{"compound": "TiMoN2", "space_group": "No. 38", "method": "r²SCAN", "density ρ [g cm⁻³]": 7.291, "average nearest-neighbor distance [Å]": 2.135, "a [Å]": 2.849, "b [Å]": 5.540, "c [Å]": 9.919, "average of the 6 shortest interatomic distances from the Ti site [Å]": 2.160}
{"compound": "HfTiRuZn", "space_group": "I4/mmm", "method": "PBEsol", "single-crystal elastic constant C33 [GPa]": 193.4, "single-crystal elastic constant C44 [GPa]": 77.04, "Poisson's ratio ν_H in the Hill approximation": 0.303, "polycrystalline P-wave velocity [km s⁻¹]": 5.021, "shear sound speed (polycrystalline) [km s⁻¹]": 2.670, "θ_D^el [K]": 353.6}
{"compound": "AlRu2B2", "space_group": "No. 127", "method": "LDA", "DOS near E_F (about ±0.2 eV) [states/eV per atom]": 0.427}
{"compound": "FePdCu2", "space_group": "No. 99", "system": "uniaxial strain ∥ [100]: -1%", "method": "PBEsol", "mean atomic volume [Å³/atom]": 12.2}
{"compound": "Rh3MgIn2", "space_group": "No. 164", "method": "WC", "DOS near E_F (about ±0.4 eV) [states/eV per atom]": 0.268}
{"compound": "ordered Hf0.5Ti1.5P", "space_group": "No. 107", "method": "WC", "DOS near E_F (about ±0.2 eV) [states/eV per atom]": 0.559}
{"compound": "CaMn2As2", "space_group": "No. 164", "method": "HSE06", "remark": "not the ground state", "wavenumber of the lowest-lying optical phonon at the Brillouin zone centre (negative if imaginary) [cm^-1]": 94.28}
{"compound": "ScTi2TaO8", "space_group": "No. 119", "method": "PET-OMat-S+D3(BJ) (machine-learned potential)", "single-crystal elastic constant C44 [GPa]": 3.58, "Poisson's ratio ν_H in the Hill approximation": 0.438}
{"compound": "hexagonal-diamond Ge", "space_group": "P63/mmc", "system": "-1.5% uniaxial strain along [1-100]", "method": "r²SCAN", "strain energy E_s [meV/atom]": 2.725, "uniaxial stress σ (positive in tension) [GPa]": -2.297}
{"compound": "ordered Rb2PtSTe0.5Se0.5", "space_group": "No. 8", "method": "r²SCAN", "compression modulus [GPa]": 32}
{"compound": "rhombohedral Sb2Te3", "system": "under +3.6% shear between [1-100] and [11-20]", "method": "HSE06+D3(BJ)", "strain energy E_s [meV/atom]": 4.909, "shear stress τ [GPa]": 1.237}
{"compound": "Y3SeP2", "space_group": "No. 71", "method": "PET-OMat-S (machine-learned potential)", "mean atomic volume [Å³/atom]": 23.2}
{"compound": "Pt5Pd", "space_group": "No. 65", "system": "under +4.5% shear between [001] and [100]", "method": "PBEsol", "wavenumber of the lowest-lying optical phonon at the Brillouin zone centre (negative if imaginary) [cm^-1]": 105.5}
{"compound": "YCo2Si2", "space_group": "No. 139", "method": "HSE06", "enthalpy of formation [eV per atom]": -0.70}
{"compound": "ordered GaP0.25As0.5Sb0.25", "space_group": "No. 25", "method": "r²SCAN", "calculated energy band gap [eV]": 0.66}
{"compound": "Z-phase TaCrN", "space_group": "No. 129", "method": "PET-OMat-S (machine-learned potential)", "single-crystal elastic constant C44 [GPa]": 119.2, "Poisson's ratio ν_H in the Hill approximation": 0.274, "polycrystalline P-wave velocity [km s⁻¹]": 6.531, "shear sound speed (polycrystalline) [km s⁻¹]": 3.644, "θ_D^el [K]": 539.3}